[PBE0-D3(BJ)/SMD//B3LYP-D4] the aqueous oxidation of the Si-Si bond of SiF-Si under the dimer of a nine-atom cage cut from Si(100) and capped with H (a cluster model of silicon) by HO2⁻, 3 further explicit waters, etchant at 1 mol/L, multistep oxidation (remark: this method missed its lab check; the change with temperature is unreliable): log10 of the per-bond transition state theory rate in s⁻¹ at 80 °C in 1 M etchant = 6.6
[BEEF-vdW on rev-vdW-DF2 geometries] bare Cu(111), ordered monolayer of the sulfonic acid C12H26O3S (R-SO3H → RSO3* + ½ H2, R = dodecyl), 5.21 molecules per nm², 2 per cell (remark: not checked against measurements): energy change per molecule on reaction of the gas with the uncoated surface (negative if energy is released) = -1.13 eV, work function of the surface without the monolayer = 4.99 eV
[ωB97M-V/SMD//B3LYP-D4] the aqueous reaction Si(OH)(CH3)2(OSi(OH)3) + H2O → Si(OH)2(CH3)2 + Si(OH)4, undissociated molecules at 1 mol/L in pure water, no explicit solvent (remark: checked against only a few measurements): ΔG of reaction (25 °C) = 3.6 kJ/mol, electronic reaction energy = 22.8 kJ/mol
[r²SCAN+rVV10//rev-vdW-DF2] the reaction AlH(N(CH3)2)2* → AlH(N(CH3)2)* + N(CH3)2* on Al-terminated RuAl(100) (remark: this method puts whole depositions too far uphill): surface reaction energy ΔE, each adsorbate in its own cell = 1.21 eV
[r²SCAN+rVV10] Gd-doped monoclinic HfO2 (P21/c) with Gd on 12.5% of cation sites and charge-compensating vacancies on 3.12% of O sites, epitaxially strained to the (001) plane of the polar phase at 0% biaxial strain, in its own lowest-energy orientation, single Hf28Gd4O62 SQS (remark: not checked against measurements): average clamped static dielectric constant = 17.2, clamped static out-of-plane κ for the long axis along the film normal and the 2-fold axis in the film plane = 15.1, mean optical dielectric constant = 4.50, smallest principal component of the clamped static dielectric tensor = 14.8, ε2^S (static, ε1^S ≤ ε2^S ≤ ε3^S, principal values) = 18.1, highest principal static k value at fixed strain = 18.7
[r²SCAN] bixbyite In2O3 (space group Ia-3), fluorine-hydrogen pair (F_i–H_i), charge 0, C1 symmetry, local vibrational mode: the 6th highest of 6, mostly of atoms other than the defect's H and F (remark: may lie within the host's longitudinal optical band): modal KE fraction (O neighbour, 0.98 Å from defect H) = 0.31, normalized kinetic energy distribution (KED) weight of the O atom contributing most to the mode out of 3 nearby = 0.23, normalized kinetic energy distribution (KED) weight of the O atom contributing 2nd most to the mode out of 3 nearby = 0.06, fraction of the mode's kinetic energy on a nearby O atom (3rd largest contribution among 3 such atoms) = 0.05, proportion of the vibrational mode's kinetic energy localised on the hydrogen of the defect = 0.03
[PBEsol ΔSCF on r²SCAN geometries] alpha-quartz SiO2 (space group P3_221), native oxygen interstitial, charge 0, atom: O with 1 O at 1.48 Å and 1 Si at 1.66 Å, part of the defect (remark: such values missed their lab check; less sure, as charge may have moved towards the hole): O 1s XPS chemical shift relative to the defect-free host = 0.81 eV
[r²SCAN] amorphous gallium-zinc oxide (1:2 Ga:Zn), Ga atom (bonded to 4 O; 3.35 Å from the defect) at interstitial H (charge -1; as a hydroxyl; nearest metals Ga at 2.4 Å, Zn at 2.5 Å, Zn at 2.5 Å, Zn at 2.6 Å and Zn at 3.0 Å) (remark: such values missed their lab check; a learned potential made the glass; it may ionize in a larger cell; metals trap two of the electrons, and in HSE06 such forms are almost never as stable as charge +1; the sign means little, as η is near 1): ⁷¹Ga quadrupole coupling constant (C_Q) = -11.6 MHz, η (EFG) = 0.98
[a collision-limit estimate on PBE0-D3(BJ) with Lindemann falloff] gas-phase reaction Rh(cod)Cp → Rh(cyclo[CH2CH2CHCHCH2CHCHCH])Cp + H, cod: 1,5-cyclooctadiene (remark: not checked against measurements): upper bound on the rate constant as log10(k/s⁻¹), 300 °C, 100 Pa N2 = -15.5
[r²SCAN + Boltzmann transport with a constant relaxation time] rhombohedral AgLi2Ge (space group R-3m), geometry optimized at the r²SCAN level (remark: this method missed its lab check on Hall coefficients for a constant mean free path; so anisotropic that a polycrystal's value can lie far from the mean): ordinary RH (B ∥ a, B → 0, 295 K) = 0.577 ×10⁻¹⁰ m³/C, low-field ordinary RH (295 K, H ∥ c) = 4.26 ×10⁻¹⁰ m³/C, ordinary Hall effect (OHE) coefficient averaged over orientations at 295 K (weak field, negative for electrons) = 1.80 ×10⁻¹⁰ m³/C
[r²SCAN+rVV10] free-standing 2H-MoSe2 monolayer containing Ta_Mo beside V_Se (remark: not checked against measurements): formation energy when neutral (from bcc Ta, bcc Mo and solid Se) = 2.49 eV
[HSE06 + Boltzmann transport with a constant mean free path] BaIrIn2 (space group Cmcm), r2SCAN structure, axes a < c < b (remark: the same calculation in r2SCAN missed its lab check; a component's sign depends on the scattering that is assumed; so anisotropic that a polycrystal's value can lie far from the mean): ordinary RH (B ∥ a, B → 0, 295 K) = -1.64 ×10⁻¹⁰ m³/C, ordinary low-field Hall coefficient RH for B ∥ b at 295 K (negative for electrons) = 1.62 ×10⁻¹⁰ m³/C, low-field ordinary RH (295 K, H ∥ c) = 3.65 ×10⁻¹⁰ m³/C, ordinary Hall effect (OHE) coefficient averaged over orientations at 295 K (weak field, negative for electrons) = 1.21 ×10⁻¹⁰ m³/C